gas-phase silyl group transfer between RuF5 and SiHCl3 producing Ru(SiCl3)F4 and HF; ωB97X-D3(BJ) (remark: a species has a lower, rearranged form); Ru-Si distance (new bond, first product) 2.44 Å; Mayer bond order of the new Ru-Si bond in the first product 0.81; first product's Hirshfeld charge on ruthenium 0.74 e